{"compound": "Sr2CuGa", "space_group": "R3m, #160", "method": "LDA", "density of states within about 0.2 eV of the Fermi level [states/eV per atom]": 0.880}
{"compound": "PdCuZn", "space_group": "I4mm, #107", "method": "r2SCAN", "density of states within about 0.2 eV of the Fermi level [states/eV per atom]": 0.330, "mean Fermi velocity [10⁵ m/s]": 7.633}
{"compound": "TiTaN2", "space_group": "P-3m1, #164", "method": "PBEsol", "density of states within about 0.2 eV of the Fermi level [states/eV per atom]": 0.549, "mean Fermi velocity [10⁵ m/s]": 3.508, "shear modulus (Hill average) [GPa]": 215.6, "Young's modulus (Hill average) [GPa]": 525.8, "elastic constant C11 [GPa]": 559.4, "elastic constant C12 [GPa]": 144.1}
{"compound": "ordered TaTiGe0.5Si0.5", "space_group": "P4mm, #99", "method": "SCAN", "density of states within about 0.2 eV of the Fermi level [states/eV per atom]": 0.529}
{"compound": "WZrTa2Ge2", "space_group": "I4mm", "method": "PBEsol", "density of states within about 0.2 eV of the Fermi level [states/eV per atom]": 0.564}
{"compound": "MoNiGa", "space_group": "P-62m, #189", "system": "on the lattice of TaNiGa", "method": "MS-B86bl", "density of states within about 0.2 eV of the Fermi level [states/eV per atom]": 1.210}
{"compound": "Ti4Si3Ge", "space_group": "C2/m", "method": "r2SCAN", "density of states within about 0.2 eV of the Fermi level [states/eV per atom]": 0.517}
{"compound": "Pb3Ge3Si2", "space_group": "Pmm2, #25", "system": "on the lattice of Sn3Ge3Si2", "method": "r2SCAN", "density of states within about 0.2 eV of the Fermi level [states/eV per atom]": 0.140}
{"compound": "NiAuIn4", "space_group": "P4/mmm", "method": "r2SCAN", "density of states within about 0.2 eV of the Fermi level [states/eV per atom]": 0.350}
{"compound": "NbWSe4", "space_group": "P2/m, #10", "method": "rVV10", "density of states within about 0.2 eV of the Fermi level [states/eV per atom]": 0.523, "shear modulus (Hill average) [GPa]": 25.09, "Young's modulus (Hill average) [GPa]": 63.30, "Poisson's ratio (Hill average)": 0.261}
{"compound": "V2ZrN", "space_group": "Cmmm", "method": "HISS", "density of states within about 0.2 eV of the Fermi level [states/eV per atom]": 0.514, "mean Fermi velocity [10⁵ m/s]": 3.605}
{"compound": "ZrPbTe", "space_group": "P4/nmm, #129", "system": "on the lattice of ZrGeTe", "method": "MS0", "density of states within about 0.2 eV of the Fermi level [states/eV per atom]": 0.273}